Relaxed structures from a DFT study of these cases:
- W on Zn's site with added H near the interface of amorphous Al2O3 on amorphous InGaZn4O7
- W on Zn's site near the interface of amorphous Al2O3 on amorphous InGaZn4O7

They can include metastable forms and reference structures, such as a clean host or a free molecule. Learned potentials proposed many of the starting structures, and made any amorphous part.

A periodic cell (Al52Ga11HIn11O155WZn43, charge +5), relaxed in r2SCAN:
274
Lattice="11 0 0 0 11 0 0 0 25.5228" pbc="T T T"
O 2.165 0.327 0.032
Zn 3.555 4.401 0.039
Al 3.595 1.363 0.083
Zn 0.531 1.322 0.186
O 5.51 3.914 0.179
O 8.548 7.749 0.201
Al 10.689 4.571 0.38
Zn 2.255 6.969 0.398
Zn 10.509 7.895 0.378
Zn 5.098 8.647 0.401
Ga 6.639 0.505 0.508
O 6.993 9.734 0.612
In 7.545 5.82 0.657
O 3.224 8.848 0.804
Zn 8.59 2.34 1.399
O 2.992 5.586 1.457
O 6.02 7.193 1.474
O 10.395 1.574 1.837
O 3.853 1.912 1.758
O 6.83 1.382 2.119
O 7.726 4.006 2.076
O 0.901 7.587 2.088
In 7.736 8.455 2.14
In 5.658 3.2 2.227
O 10.846 4.462 2.192
Zn 4.458 6.502 2.38
Zn 1.37 5.689 2.591
O 8.745 6.635 2.633
Zn 2.372 8.885 2.601
Zn 10.635 10.894 2.737
O 9.505 9.364 3.01
O 1.621 10.662 3.018
Ga 3.007 0.935 3.083
Zn 0.311 2.75 3.17
O 4.821 4.851 3.359
Zn 10.444 7.639 3.418
In 8.954 4.804 3.616
O 3.781 7.882 3.635
O 6.938 9.589 3.695
Zn 6.238 0.546 3.775
O 4.331 10.924 3.86
O 2.071 2.314 4.042
O 5.336 2.438 4.308
Zn 5.241 8.931 4.411
O 1.956 5.406 4.484
Ga 8.625 10.026 4.646
In 3.443 3.806 4.698
O 10.271 0.163 4.801
O 10.195 3.338 4.761
Zn 5.745 5.707 4.798
O 0.896 8.327 4.795
Zn 2.58 7.272 5.047
Zn 1.047 10.261 4.976
O 9.9 6.308 5.105
O 7.543 4.935 5.233
O 7.63 0.512 5.355
O 6.324 7.322 5.563
Zn 4.215 0.427 5.752
Zn 9.342 1.628 5.831
In 0.369 4.817 5.768
In 6.443 3.093 5.932
Ga 8.098 6.813 5.892
O 8.815 8.694 5.944
O 2.326 0.15 6.18
O 4.79 4.513 6.176
O 5.103 9.715 6.209
Zn 1.286 1.725 6.321
In 10.715 7.914 6.492
O 1.852 3.538 6.693
O 3.2 7.676 6.84
Zn 6.599 10.799 6.892
O 5.327 1.487 7.075
O 8.071 2.595 7.13
Zn 5.185 8.036 7.128
O 10.678 1.531 7.437
O 0.528 6.141 7.437
Zn 2.679 9.566 7.423
O 0.739 9.233 7.628
O 8.637 6.814 7.73
Zn 4.658 5.089 7.982
Zn 2.237 6.784 8.227
Zn 10.995 10.835 8.342
Zn 9.662 2.893 8.446
O 5.585 6.773 8.536
Zn 4.11 1.108 8.605
Zn 6.854 2.195 8.603
Ga 1.941 3.671 8.554
O 6.791 9.948 8.599
In 8.265 8.566 8.832
O 3.848 10.21 8.841
Zn 10.201 5.738 8.872
Zn 7.221 5.681 8.961
O 5.862 3.974 9.052
O 3.028 5.083 9.068
O 2.732 2.237 9.349
O 8.724 4.534 9.262
O 0.319 3.903 9.387
O 9.471 10.117 9.523
O 8.499 2.084 9.938
O 1.192 10.692 9.918
O 5.581 1.459 9.982
O 2.607 7.485 10.024
O 10.537 7.06 10.275
Zn 5.619 7.556 10.322
Zn 5.825 10.481 10.251
O 7.582 7.261 10.382
In 2.918 9.566 10.6
Ga 8.672 0.416 10.672
Ga 5.435 3.151 10.677
In 1.641 1.398 10.918
Zn 3.457 5.748 10.886
Ga 8.47 3.692 10.962
Ga 1.125 7.233 11.105
Zn 10.749 9.742 11.05
Zn 0.428 4.411 11.287
O 4.882 9.055 11.32
O 10.255 0.592 11.625
O 6.799 3.965 11.599
Zn 9.053 7.016 11.636
O 7.265 10.766 11.595
O 3.224 0.328 11.845
O 9.617 4.868 11.819
O 5.019 6.314 11.829
O 1.252 8.836 11.959
O 4.232 3.409 12.144
O 1.75 5.722 12.092
O 0.791 2.742 12.222
O 9.464 8.779 12.506
Zn 6.6 5.556 12.631
O 8.462 2.346 12.917
Zn 7.744 9.519 12.927
Ga 10.203 1.839 12.964
Zn 4.786 7.933 12.981
Al 4.05 0.4 13.331
O 5.443 1.603 13.61
O 8.067 6.345 13.599
Zn 0.066 8.721 13.578
Zn 9.669 5.281 13.731
Al 1.927 6.139 13.928
O 3.07 7.506 13.861
W 4.466 3.325 13.969
Ga 7.296 1.596 14.059
O 0.18 6.796 14.08
O 6.445 8.465 14.085
O 3.024 1.621 14.226
Zn 1.303 2.791 14.176
O 2.914 4.335 14.22
O 0.12 1.168 14.338
O 5.867 4.431 14.284
O 10.62 3.851 14.448
O 4.24 9.981 14.38
O 7.313 10.762 14.616
O 1.295 9.624 14.798
Al 7.679 7.435 14.971
Al 2.882 8.854 14.983
H 2.987 1.403 15.173
Al 5.842 9.833 15.307
Al 0.369 10.964 15.527
O 4.542 2.91 15.849
O 1.679 5.919 15.755
O 9.22 7.816 15.809
O 7.825 1.865 15.854
Al 0.065 6.835 15.92
Al 6.013 5.048 16.114
O 4.317 5.567 16.117
O 9.748 10.417 16.058
Al 8.176 0.168 16.177
O 1.525 3.254 16.231
Al 10.787 3.895 16.176
Al 2.793 4.562 16.231
O 6.729 6.62 16.162
O 5.359 0.152 16.579
O 10.158 5.505 16.644
O 3.245 8.321 16.609
O 6.612 9.03 16.707
O 1.112 0.584 16.889
O 7.469 4.309 16.889
O 0.419 8.213 17.048
Al 9.805 8.95 17.057
Al 4.909 1.753 17.189
O 9.871 2.961 17.269
Al 8.003 2.642 17.523
Al 1.652 2.026 17.575
Al 8.682 5.395 17.645
Al 3.644 6.499 17.561
Al 6.498 7.55 17.832
O 7.74 0.061 17.866
Al 1.977 8.648 17.883
O 3.333 1.591 17.956
O 3.006 4.754 17.968
Al 6.119 10.297 18.066
O 6.182 2.523 18.15
O 5.174 6.482 18.441
O 7.875 6.678 18.527
O 2.509 7.211 18.685
O 9.496 9.443 18.712
O 2.268 10.083 18.822
O 1.098 2.956 18.936
O 5.864 8.832 19.043
O 8.794 1.951 19.097
Al 10.22 3.089 19.168
O 9.185 4.592 19.161
Al 8.965 0.185 19.326
O 5.153 0.251 19.333
Al 3.372 0.388 19.294
Al 2.532 4.216 19.589
Al 5.787 3.139 19.76
O 3.983 3.129 20.111
O 6.517 4.728 20.091
O 1.132 5.322 20.093
Al 5.238 5.943 20.146
O 0.752 8.438 20.105
Al 10.019 8.52 20.114
Al 8.206 5.641 20.235
O 10.688 0.292 20.263
Al 2.02 6.986 20.381
Al 1.203 10.17 20.438
O 9.343 7.014 20.515
O 3.592 5.596 20.64
Al 5.009 8.666 20.612
O 7.767 10.8 20.599
O 2.457 0.455 20.8
Al 6.144 0.389 20.968
O 10.549 3.048 20.979
O 3.288 8.361 21.01
O 5.954 2.122 21.178
O 5.875 7.204 21.202
Al 0.567 4.398 21.463
Al 10.758 1.444 21.711
O 9.559 9.209 21.688
O 5.273 10.018 21.666
Al 4.281 2.654 21.872
O 2.2 3.784 22.032
O 8.386 5.566 22.082
O 1.831 6.652 22.169
Al 9.041 7.31 22.249
Al 8.415 10.481 22.273
O 0.961 10.091 22.359
O 9.239 1.133 22.542
Al 3.294 5.355 22.538
Al 2.365 0.338 22.602
O 3.986 1.157 22.766
O 4.725 4.116 22.818
Al 2.969 8.091 22.791
O 6.826 0.345 22.987
O 1.083 1.631 22.963
O 10.794 4.822 23.007
O 7.635 7.973 23.025
Al 5.978 7.25 23.116
O 4.217 6.851 23.166
O 10.444 7.511 23.335
O 7.556 3.396 23.421
Al 8.968 4.58 23.387
Al 10.628 9.338 23.397
Al 5.051 10.582 23.417
O 3.25 9.868 23.519
Al 7.9 1.678 23.56
Al 0.827 6.359 23.698
Al 1.653 3.271 23.791
O 8.966 9.964 23.938
Al 6.044 4.236 24.009
O 2.285 5.095 24.102
O 5.752 8.893 24.115
O 6.534 5.902 24.228
O 1.94 7.874 24.265
Al 7.701 8.903 24.587
O 3.046 2.739 24.748
Al 2.124 9.584 25.047
O 5.03 0.434 25.119
O 0.415 3.163 25.14
O 0.299 9.562 25.112
O 9.074 4.72 25.174
O 8.012 1.476 25.285
O 0.35 6.135 25.464

A periodic cell (Al52Ga11HIn11O155WZn43, charge +5), relaxed in r2SCAN:
274
Lattice="11 0 0 0 11 0 0 0 25.5228" pbc="T T T"
Zn 3.547 4.397 0.043
O 2.152 0.314 0.076
Al 3.578 1.355 0.102
Zn 0.516 1.312 0.181
O 5.504 3.915 0.185
O 8.53 7.737 0.216
Al 10.676 4.569 0.39
Zn 2.253 6.952 0.39
Zn 10.494 7.891 0.368
Zn 5.09 8.647 0.416
Ga 6.636 0.507 0.508
In 7.518 5.814 0.644
O 6.99 9.736 0.628
O 3.214 8.834 0.814
Zn 8.584 2.352 1.403
O 2.986 5.582 1.471
O 6.017 7.191 1.493
O 3.846 1.919 1.776
O 10.392 1.588 1.852
O 6.819 1.397 2.117
O 7.724 4.024 2.088
O 0.9 7.59 2.11
In 7.735 8.456 2.15
In 5.652 3.212 2.23
O 10.84 4.468 2.205
Zn 4.444 6.511 2.385
Zn 1.364 5.698 2.603
Zn 2.367 8.886 2.604
O 8.761 6.666 2.682
Zn 10.646 10.905 2.735
O 9.509 9.385 3.017
O 1.629 10.668 3.038
Ga 3.008 0.946 3.099
Zn 0.312 2.758 3.184
O 4.823 4.865 3.367
Zn 10.449 7.659 3.433
In 8.97 4.82 3.618
O 3.782 7.893 3.653
O 6.939 9.597 3.704
Zn 6.234 0.563 3.767
O 4.33 10.938 3.89
O 2.07 2.315 4.08
O 5.332 2.457 4.319
Zn 5.238 8.955 4.409
O 1.956 5.425 4.503
Ga 8.639 10.048 4.637
In 3.448 3.825 4.712
O 10.289 0.188 4.805
O 10.214 3.366 4.78
Zn 5.765 5.731 4.785
O 0.905 8.357 4.827
Zn 1.062 10.29 4.984
O 9.919 6.339 5.141
Zn 2.581 7.289 5.064
O 7.561 4.965 5.236
O 7.644 0.549 5.306
O 6.348 7.339 5.566
Zn 4.202 0.424 5.78
Zn 9.357 1.652 5.821
In 0.379 4.844 5.802
In 6.454 3.135 5.923
Ga 8.125 6.84 5.895
O 8.826 8.743 5.97
O 2.321 0.148 6.239
O 4.801 4.549 6.177
O 5.11 9.715 6.229
Zn 1.289 1.748 6.313
In 10.73 7.944 6.518
O 1.867 3.557 6.708
Zn 6.619 10.825 6.808
O 3.196 7.697 6.866
O 5.321 1.502 7.089
O 8.084 2.615 7.095
Zn 5.182 8.005 7.098
O 10.694 1.527 7.447
O 0.531 6.171 7.484
Zn 2.676 9.57 7.482
O 8.674 6.871 7.742
O 0.735 9.213 7.736
Zn 4.668 5.086 7.998
Zn 2.246 6.808 8.27
Zn 9.668 2.911 8.406
Zn 0.056 10.87 8.411
Zn 6.809 2.132 8.547
O 5.604 6.78 8.537
O 6.916 10.109 8.546
Zn 4.081 1.16 8.617
Ga 1.957 3.689 8.572
In 8.315 8.666 8.778
Zn 7.258 5.75 8.929
Zn 10.25 5.757 8.937
O 3.879 10.233 8.895
O 5.88 3.946 9.01
O 3.043 5.111 9.088
O 8.736 4.588 9.248
O 2.739 2.268 9.392
O 0.326 3.924 9.38
O 9.532 10.139 9.646
O 8.411 2.072 9.814
O 5.571 1.434 10.036
Zn 5.68 10.396 10.008
O 1.266 10.748 9.966
O 2.531 7.519 10.068
O 7.608 7.402 10.335
Zn 5.642 7.542 10.342
Ga 5.448 3.167 10.649
O 10.452 6.748 10.617
Ga 8.8 0.537 10.688
In 2.913 9.577 10.687
Ga 8.45 3.657 10.838
Zn 3.455 5.758 10.93
In 1.689 1.449 11.037
Ga 1.081 7.249 11.192
Zn 10.836 10.007 11.218
Zn 0.573 4.357 11.295
O 4.911 9.066 11.298
O 10.39 0.972 11.507
O 6.835 3.98 11.548
O 7.274 10.777 11.519
Zn 8.928 7.353 11.728
H 6.794 0.569 11.819
O 5.041 6.344 11.832
O 3.19 0.274 11.985
O 9.776 4.072 11.984
O 1.2 8.867 12.006
O 4.246 3.486 12.077
O 1.791 5.745 12.112
O 1.115 2.841 12.391
O 9.464 9.054 12.567
Zn 6.563 5.49 12.68
O 8.334 1.953 12.869
Ga 10.168 2.256 12.989
Zn 4.785 7.954 12.999
Zn 7.763 9.67 13.125
O 8.143 6.39 13.443
Al 4.009 0.467 13.478
O 5.484 1.587 13.539
Zn 9.733 5.263 13.592
Zn 0.047 8.732 13.646
W 4.378 3.309 13.9
Al 1.955 6.144 13.932
O 3.043 7.555 13.853
O 0.136 6.766 14.019
O 6.453 8.45 14.085
O 0.015 1.082 14.19
Ga 7.23 1.668 14.214
O 5.88 4.391 14.221
O 2.979 4.468 14.22
O 3.207 1.827 14.288
Zn 1.377 2.467 14.333
O 10.431 3.697 14.431
O 4.221 9.976 14.426
O 7.239 10.763 14.695
Al 7.659 7.355 14.941
O 1.261 9.635 14.852
Al 2.854 8.874 15.014
Al 5.792 9.812 15.357
Al 0.289 10.997 15.496
O 1.617 5.948 15.73
O 9.194 7.803 15.767
O 7.822 1.845 15.945
O 4.77 3.124 15.916
Al 0.001 6.814 15.892
Al 10.714 3.851 16.137
Al 5.907 4.888 16.079
O 4.273 5.667 16.102
O 6.741 6.484 16.114
O 9.698 10.383 16.053
Al 8.143 0.143 16.231
O 1.491 3.304 16.184
Al 2.77 4.629 16.201
O 5.351 0.155 16.607
O 10.083 5.468 16.567
O 3.202 8.332 16.635
O 6.522 8.958 16.723
O 0.956 0.674 16.87
O 7.408 4.249 16.94
Al 4.9 1.798 17.136
O 0.369 8.163 17.054
Al 9.77 8.922 17.056
O 9.851 2.952 17.294
Al 1.651 2.055 17.526
Al 7.971 2.633 17.597
Al 8.625 5.356 17.614
Al 3.637 6.524 17.568
Al 6.471 7.49 17.82
O 3.321 1.589 17.911
O 2.979 4.767 17.944
Al 1.919 8.629 17.897
O 7.705 10.985 17.907
Al 6.066 10.262 18.092
O 6.167 2.443 18.215
O 5.155 6.454 18.46
O 7.867 6.659 18.514
O 2.495 7.211 18.703
O 9.491 9.421 18.718
O 2.19 10.101 18.792
O 1.105 2.959 18.916
O 8.792 1.916 19.117
O 9.167 4.572 19.148
O 5.854 8.791 19.066
Al 10.22 3.071 19.157
Al 8.94 0.152 19.345
Al 3.325 0.39 19.263
O 5.091 0.187 19.368
Al 2.507 4.207 19.551
Al 5.754 3.121 19.782
O 3.947 3.127 20.109
O 6.501 4.709 20.11
O 1.126 5.306 20.107
O 0.739 8.423 20.112
Al 10.005 8.5 20.119
Al 8.198 5.62 20.226
Al 5.225 5.929 20.164
O 10.661 0.268 20.284
Al 2.015 6.972 20.395
Al 1.176 10.163 20.432
O 9.321 6.999 20.518
Al 4.994 8.656 20.626
O 7.733 10.789 20.622
O 3.575 5.592 20.656
O 2.434 0.443 20.794
Al 6.097 0.369 20.964
O 10.554 3.028 20.972
O 3.27 8.358 21.024
O 5.9 2.099 21.198
O 5.853 7.189 21.226
Al 0.569 4.372 21.471
Al 10.737 1.428 21.718
O 9.537 9.193 21.696
O 5.266 9.994 21.703
Al 4.221 2.65 21.878
O 2.198 3.757 22.064
O 8.379 5.55 22.085
O 1.815 6.641 22.183
Al 9.018 7.296 22.252
Al 8.388 10.469 22.286
O 0.95 10.07 22.364
Al 3.281 5.35 22.549
Al 2.345 0.321 22.597
O 9.219 1.123 22.552
O 3.952 1.149 22.784
O 4.703 4.106 22.828
Al 2.949 8.089 22.801
O 6.808 0.334 23.029
O 1.059 1.611 22.982
O 10.791 4.799 23.016
O 7.619 7.959 23.04
Al 5.957 7.246 23.124
O 4.195 6.85 23.189
O 10.423 7.496 23.345
O 7.544 3.387 23.43
Al 8.961 4.566 23.389
Al 10.611 9.326 23.396
Al 5.036 10.58 23.435
O 3.233 9.862 23.54
Al 7.885 1.669 23.569
Al 0.81 6.349 23.703
Al 1.635 3.259 23.807
O 8.953 9.951 23.948
Al 6.029 4.225 24.004
O 2.27 5.091 24.12
O 5.743 8.884 24.139
O 6.512 5.892 24.232
O 1.917 7.87 24.275
Al 7.684 8.896 24.595
O 3.023 2.731 24.774
O 5.014 0.429 25.142
O 0.282 9.56 25.119
Al 2.109 9.578 25.059
O 0.395 3.157 25.155
O 9.062 4.718 25.18
O 8.015 1.477 25.297
O 0.338 6.133 25.479

A periodic cell (Al52Ga11HIn11O155WZn43, charge +5), relaxed in HSE06:
274
Lattice="11 0 0 0 11 0 0 0 25.5228" pbc="T T T"
O 2.164 0.318 0.03
Zn 3.56 4.404 0.019
Al 3.597 1.35 0.057
Zn 0.541 1.338 0.157
O 5.522 3.926 0.161
O 8.525 7.736 0.194
Zn 10.484 7.893 0.296
Al 10.69 4.584 0.365
Zn 2.232 6.98 0.398
Zn 5.103 8.649 0.391
Ga 6.651 0.507 0.477
In 7.524 5.819 0.614
O 6.999 9.738 0.601
O 3.223 8.846 0.785
Zn 8.602 2.354 1.373
O 3.004 5.596 1.442
O 6.037 7.193 1.467
O 3.899 1.898 1.726
O 10.417 1.602 1.827
O 6.841 1.402 2.08
O 7.747 4.042 2.061
O 0.935 7.585 2.109
In 7.748 8.46 2.122
In 5.684 3.216 2.194
O 10.857 4.486 2.176
Zn 4.458 6.52 2.365
Zn 1.392 5.692 2.591
Zn 2.388 8.902 2.582
O 8.776 6.688 2.681
Zn 10.664 10.923 2.717
O 9.516 9.405 2.976
O 1.658 10.69 3.022
Ga 3.042 0.968 3.063
Zn 0.334 2.781 3.165
O 4.854 4.872 3.337
Zn 10.463 7.686 3.406
In 8.981 4.839 3.598
O 3.801 7.902 3.639
Zn 6.259 0.575 3.739
O 6.954 9.597 3.67
O 4.351 10.971 3.882
O 2.134 2.372 3.982
O 5.384 2.481 4.278
Zn 5.259 8.967 4.397
O 1.979 5.425 4.503
Ga 8.652 10.046 4.605
In 3.481 3.841 4.651
O 10.291 0.193 4.779
O 10.224 3.389 4.751
Zn 5.792 5.718 4.778
O 0.913 8.377 4.822
Zn 2.586 7.308 5.046
Zn 1.07 10.316 4.957
O 9.936 6.331 5.138
O 7.582 4.968 5.219
O 7.656 0.529 5.299
O 6.359 7.333 5.561
Zn 4.2 0.417 5.77
Zn 9.358 1.644 5.808
In 0.393 4.848 5.778
In 6.462 3.134 5.897
Ga 8.142 6.853 5.879
O 8.855 8.725 5.91
O 2.317 0.163 6.233
O 4.801 4.527 6.156
O 5.106 9.713 6.218
Zn 1.289 1.726 6.476
In 10.739 7.946 6.496
O 1.814 3.553 6.735
Zn 6.613 10.818 6.8
O 3.19 7.701 6.863
O 5.322 1.504 7.078
O 8.067 2.616 7.076
Zn 5.178 7.989 7.076
O 10.645 1.491 7.482
O 0.521 6.174 7.467
Zn 2.668 9.574 7.476
O 8.666 6.908 7.738
O 0.724 9.208 7.727
Zn 4.671 5.073 7.988
Zn 2.229 6.819 8.264
Zn 9.641 2.906 8.408
Zn 6.791 2.159 8.537
O 5.602 6.774 8.533
O 6.903 10.086 8.541
Zn 0.021 10.829 8.454
Zn 4.08 1.18 8.619
Ga 1.937 3.719 8.589
In 8.298 8.662 8.81
Zn 7.263 5.763 8.918
Zn 10.254 5.769 8.939
O 3.849 10.254 8.903
O 5.868 3.945 9.026
O 3.044 5.122 9.08
O 8.735 4.594 9.24
O 2.69 2.259 9.365
O 0.315 3.951 9.397
O 9.502 10.131 9.674
O 8.391 2.083 9.824
O 5.559 1.443 10.036
Zn 5.66 10.405 9.997
O 1.248 10.746 10.001
O 2.504 7.527 10.071
O 7.605 7.398 10.346
Zn 5.64 7.529 10.345
O 10.449 6.747 10.631
Ga 8.779 0.547 10.694
Ga 5.469 3.166 10.668
In 2.899 9.579 10.688
Ga 8.458 3.673 10.834
Zn 3.438 5.793 10.926
In 1.705 1.444 11.04
Ga 1.07 7.254 11.21
Zn 0.561 4.355 11.318
O 4.892 9.061 11.279
Zn 10.818 10.021 11.261
O 10.361 0.972 11.517
O 6.848 3.994 11.547
O 7.263 10.788 11.531
Zn 8.927 7.352 11.742
H 6.781 0.571 11.834
O 5.032 6.347 11.839
O 3.193 0.269 11.992
O 9.766 4.066 12.003
O 1.193 8.867 12.018
O 4.274 3.463 12.106
O 1.786 5.753 12.124
O 1.108 2.822 12.379
O 9.461 9.047 12.589
Zn 6.548 5.483 12.698
O 8.325 1.955 12.9
Ga 10.157 2.243 12.998
Zn 4.777 7.968 12.997
Zn 7.765 9.684 13.135
Al 4.004 0.466 13.489
O 8.137 6.389 13.457
O 5.478 1.581 13.572
Zn 9.72 5.253 13.621
Zn 0.052 8.725 13.667
W 4.375 3.303 13.918
Al 1.956 6.149 13.944
O 3.039 7.561 13.867
O 0.141 6.762 14.037
O 6.454 8.455 14.089
O 0.018 1.077 14.194
Ga 7.223 1.663 14.237
O 5.876 4.373 14.237
O 2.988 4.462 14.22
O 3.204 1.829 14.286
Zn 1.37 2.471 14.332
O 10.45 3.692 14.44
O 4.22 9.976 14.438
O 7.243 10.762 14.71
O 1.263 9.642 14.87
Al 7.656 7.362 14.95
Al 2.85 8.876 15.028
Al 5.796 9.811 15.362
Al 0.291 0.005 15.507
O 1.622 5.937 15.736
O 9.193 7.806 15.772
O 4.758 3.113 15.922
Al 0.01 6.808 15.901
O 7.827 1.836 15.962
Al 10.73 3.857 16.143
Al 5.908 4.888 16.085
O 4.276 5.661 16.104
O 6.741 6.481 16.115
O 9.702 10.384 16.057
Al 8.144 0.136 16.244
O 1.5 3.305 16.19
Al 2.78 4.622 16.207
O 5.361 0.151 16.614
O 10.081 5.47 16.562
O 3.197 8.325 16.642
O 6.527 8.953 16.722
O 0.949 0.693 16.876
O 7.408 4.246 16.934
Al 4.908 1.791 17.146
O 0.371 8.157 17.055
Al 9.776 8.921 17.053
O 9.852 2.973 17.296
Al 1.66 2.061 17.532
Al 7.978 2.636 17.598
Al 8.627 5.345 17.612
Al 3.637 6.521 17.565
Al 6.475 7.485 17.817
O 3.326 1.582 17.913
O 2.988 4.766 17.945
Al 1.916 8.621 17.905
O 7.712 10.97 17.914
Al 6.075 10.256 18.092
O 6.174 2.446 18.216
O 5.156 6.456 18.453
O 7.866 6.646 18.509
O 2.496 7.202 18.699
O 9.505 9.422 18.711
O 2.195 10.098 18.784
O 1.11 2.968 18.914
O 8.807 1.908 19.1
O 9.165 4.569 19.148
O 5.86 8.786 19.059
Al 10.225 3.073 19.151
Al 8.952 0.148 19.339
Al 3.334 0.379 19.255
O 5.098 0.182 19.361
Al 2.517 4.212 19.552
Al 5.758 3.126 19.779
O 3.957 3.133 20.102
O 6.503 4.712 20.104
O 1.136 5.306 20.103
O 0.752 8.426 20.097
Al 10.019 8.504 20.11
Al 8.2 5.628 20.215
Al 5.23 5.931 20.153
O 10.669 0.267 20.271
Al 2.031 6.967 20.388
Al 1.182 10.167 20.42
O 9.32 7.01 20.503
O 3.584 5.592 20.645
Al 5.006 8.654 20.616
O 7.744 10.789 20.613
O 2.441 0.441 20.779
Al 6.11 0.371 20.958
O 10.562 3.024 20.962
O 3.285 8.352 21.011
O 5.903 2.098 21.187
O 5.863 7.189 21.211
Al 0.58 4.367 21.458
Al 10.751 1.423 21.704
O 9.552 9.196 21.684
O 5.276 9.994 21.686
Al 4.226 2.651 21.866
O 2.211 3.757 22.043
O 8.395 5.556 22.068
O 1.831 6.643 22.167
Al 9.03 7.299 22.237
O 0.953 10.086 22.345
Al 8.402 10.471 22.272
O 9.234 1.12 22.537
Al 3.291 5.349 22.532
Al 2.351 0.325 22.581
O 3.956 1.15 22.769
O 4.713 4.103 22.816
Al 2.969 8.082 22.784
O 6.821 0.337 23
O 1.071 1.619 22.961
O 10.801 4.805 22.995
O 7.63 7.959 23.02
Al 5.971 7.244 23.103
O 4.212 6.843 23.17
O 10.438 7.499 23.325
O 7.563 3.393 23.41
Al 8.975 4.576 23.372
Al 10.622 9.329 23.368
Al 5.044 10.575 23.412
Al 7.896 1.673 23.541
O 3.243 9.859 23.51
Al 0.83 6.35 23.682
Al 1.648 3.27 23.786
O 8.961 9.947 23.929
Al 6.046 4.227 23.982
O 2.279 5.091 24.095
O 5.755 8.881 24.112
O 6.529 5.891 24.207
O 1.935 7.869 24.251
Al 7.686 8.896 24.571
O 3.027 2.736 24.759
Al 2.12 9.58 25.024
O 5.033 0.424 25.106
O 0.407 3.176 25.128
O 0.296 9.555 25.084
O 9.075 4.734 25.159
O 8.019 1.482 25.265
O 0.348 6.146 25.452
